crystal & symmetry & case & functional & remark & result \\
\hline
Rb$_2$SrCaBr$_6$ & #14 & lattice fixed to that of Rb$_2$SrPbBr$_6$ & r²SCANh & - & calculated smallest valence-to-conduction band gap at the same k-point 5.686 eV \\
MoReC$_2$Se$_2$ & #10 & - & LDA & - & E$_{form}$ 0.6 eV per atom \\
B2 W$_{0.5}$Mo$_{0.5}$ & - & - & PBE & - & a 3.170 Å; calculated density 14.59 g/cm^3; average distance from each atom to its closest neighbor 2.745 Å \\
TiVO$_4$ & #113 & uniaxially strained by -1% along [001] & PBEsol & - & net magnetic moment μ 0.2 μB/atom \\
AlB2P2Sb & P3m1 & at 5 GPa & GLLB-SC & - & calculated smallest valence-to-conduction band gap at the same k-point 0.888 eV \\
TaWMo$_2$N$_4$ & #156 & uniaxially strained by -0.5% along [0001] & PBEsol & - & mean atomic volume 10 Å³/atom \\
Mn2ZnCoGe2 & P-6m2 & - & PBEsol & - & net magnetic moment μ 0.9 μB/atom \\
AlB$_5$N$_6$ & #8 & -2.4% (100) biaxial strain & LDA & - & total energy per atom referenced to zero strain 20.48 meV atom⁻¹; half-trace of the in-plane stress tensor (compression negative) -21.56 GPa \\
PbZnSe$_2$ & #166 & (0001) biaxial strain, ε$_∥$ = -3.6%, ε$_⊥$ = 0 & PBEsol & - & average distance from each atom to its closest neighbor 2.697 Å; shortest Se nearest-neighbour distance 2.608 Å; d$_{max}$ from Se to its first coordination shell 2.964 Å \\
Ge$_3$Si$_{11}$ & #160 & uniaxially strained by -1% along [0001] & PBEsol & - & mean atomic volume 20 Å³/atom \\
MgCdZnO$_3$ & #156 & uniaxially strained by +1.5% along [0001] & PET-OMAD-S (machine-learned potential) & - & lowest ω$_{opt}$(Γ) (< 0 if imaginary) 60.25 1/cm \\
Hf8C3N3 & C2/m & C2/m order with 67% unlike pairs & MS2 & doubtful: it includes the strain energy of another functional's geometry & E$_{form}$ -1.2 eV per atom \\
CdCr$_2$Te$_4$ & #227 & - & PBEsol & - & calculated E$_g$ 0.0 eV \\
TiNbRu2 & P4/mmm & - & PET-OMat-S (machine-learned potential) & - & bulk modulus B 217 GPa \\
Hf$_4$CN$_3$ & #65 & - & rSCAN & - & calculated E$_g$ 0.0 eV \\
WGeSi & #107 & -1% (001) biaxial strain & PBE & - & electronic DOS in a window of about ±0.2 eV centered on the Fermi energy 0.167 states/eV per atom; mean carrier speed at the Fermi energy 5.080 10⁵ m/s \\
Mn2Ir5AlB2 & P4/mbm & - & PBE & - & mean atomic volume 13 Å³/atom \\
HfSnS$_2$Se$_2$ & #156 & uniaxially strained by -0.75% along [11$\bar{2}$0] & rVV10 & - & total energy per atom referenced to zero strain 0.465 meV atom⁻¹; longitudinal stress in uniaxial tension (+) or compression (−) -0.803 GPa \\
Heusler MnRh$_2$Ge & #225 & - & PBE & - & mean atomic volume 14 Å³/atom \\
CdI2-type SnSe$_2$ & - & - & rev-vdW-DF2 & - & lowest ω$_{opt}$(Γ) (< 0 if imaginary) 119.7 1/cm \\
LaPd2P2 & I4/mmm & +1.2% biaxial strain in the (001) plane & PET-OMat-S (machine-learned potential) & - & total energy per atom referenced to zero strain 2.102 meV atom⁻¹; half-trace of the in-plane stress tensor (compression negative) 1.560 GPa \\
VSnS$_4$ & #164 & - & r2SCAN & doubtful & electronic DOS in a window of about ±0.2 eV centered on the Fermi energy 0.299 states/eV per atom; spin polarization near the Fermi level 92.20 % \\
Al$_3$Ga$_3$WO$_{12}$ & #146 & - & r2SCAN & - & mean atomic volume 10 Å³/atom \\
CdGeBr$_6$ & - & atomically thin sheet & HSE06 & - & valence band maximum below the vacuum level 7.8 eV \\
YAgOS & #156 & - & SevenNet-l3i5 (machine-learned potential) & - & lowest ω$_{opt}$(Γ) (< 0 if imaginary) -88.45 1/cm \\
B2 NiMn & Pm-3m & - & PBEsol & - & electronic DOS in a window of about ±0.2 eV centered on the Fermi energy 0.749 states/eV per atom; mean carrier speed at the Fermi energy 3.576 10⁵ m/s; spin polarization near the Fermi level -64.96 %; largest atomic spin magnetic moment 3.340 Bohr magnetons \\
Ag$_3$Cl$_2$Br & #139 & - & PET-OMAD-S (machine-learned potential) & - & E$_{form}$ -0.4 eV per atom \\
Na$_2$HgO$_2$ & #139 & +0.8% (001) biaxial strain & LDA & - & total energy per atom referenced to zero strain 0.674 meV atom⁻¹; half-trace of the in-plane stress tensor (compression negative) 0.937 GPa \\
ordered Ga$_{0.5}$Al$_{0.5}$Te & - & atomically thin sheet, under an in-plane biaxial strain of +0.8% & PBEsol & - & total energy per atom referenced to zero strain 0.966 meV atom⁻¹; average in-plane stress (tensile positive) 0.622 N/m \\
Mg$_2$ZnO$_3$ & #164 & +0.5% (11$\bar{2}$0) biaxial strain & PBEsol & - & directionally averaged hole effective mass (harmonic mean) 1.058 m_0; total energy per atom referenced to zero strain 0.436 meV atom⁻¹; half-trace of the in-plane stress tensor (compression negative) 1.764 GPa \\
HfZr2O6 & P-3m1 & - & GW (G0W0@PBE) & - & calculated E$_g$ 4.8 eV \\
Nb2AsP & Imm2 & +2% biaxial strain in the (100) plane, other dimensions held & PBEsol & - & electronic DOS in a window of about ±0.2 eV centered on the Fermi energy 0.189 states/eV per atom; total energy per atom referenced to zero strain 15.69 meV atom⁻¹; half-trace of the in-plane stress tensor (compression negative) 7.729 GPa \\